Calculated properties

[AM05] Zr3N2O3 in Cmc21, -2.25% biaxial strain in the (001) plane: orientationally averaged effective hole mass (harmonic average) = 1.610 m₀